Calculated properties

Formula, Space group, System, Theory, Result
Cs4TiSnCl12, P4/mmm, P = 2 GPa, DFT-PBEsol, relative volume change -10.93 %
FeCo2, C2/m, -, DFT-PBEsol, "unit-cell edge length a 10.83 Å; length of lattice vector b 2.469 Å; cell parameter along the c axis 4.928 Å; ρ_calc 9.000 g/cm³; mean nearest-neighbour distance 2.432 Å; ∠(a, c) of the conventional cell 103.4 °"
WMoTe4, -, free-standing 2D crystal, DFT-PBE, conduction band minimum below the vacuum level 3.72 eV
InGaAlP3, Cm, -, DFT-PBE, volume per atom 22.5 Å³/atom